Compound & Method & Remark & 0 K thermochemical threshold energy [eV] \\
\hline
Br⁻ production by DEA to gas-phase SF$_5$Br with SF$_5$ as the neutral fragment & PBE0-D3(BJ)//ωB97X-D3(BJ) & not checked against measurements & -1.46 \\
the gas-phase dissociative ionization e⁻ + PHMe → PMe + H⁺ + 2 e⁻ & ωB97M-V//ωB97X-D3(BJ) & not checked against measurements & 16.69 \\
Cl-loss channel forming SnBr$_2$⁻ in DEA to gaseous SnClBr$_2$ & r2SCAN-D4//ωB97X-D3(BJ) & not checked against measurements & 0.34 \\
gas-phase dissociative ionization e⁻ + HfCl4(PMe3) → HfCl3(PMe3) + Cl⁺ + 2 e⁻ & ωB97M-V//ωB97X-D3(BJ) & not checked against measurements & 18.07 \\
gas-phase dissociative electron attachment e⁻ + B(O)Me → BO⁻ + CH3 & CCSD(T)//ωB97X-D3(BJ) & not checked against measurements & 2.29 \\
gas-phase dissociative electron attachment e⁻ + As(vinyl)2 → As(vinyl)⁻ + C2H3 & PBE0-D3(BJ)//ωB97X-D3(BJ) & not checked against measurements & 2.04 \\
gas-phase dissociative electron attachment e⁻ + SnH3(NEt2) → SnH2(NEt2)⁻ + H & ωB97M-V//ωB97X-D3(BJ) & not checked against measurements & 1.13 \\
electron-induced loss of a singly charged sulfur cation from gas-phase WSCl$_3$ leaving neutral WCl$_3$ and 2 free electrons & ωB97M-V//ωB97X-D3(BJ) & not checked against measurements & 15.14 \\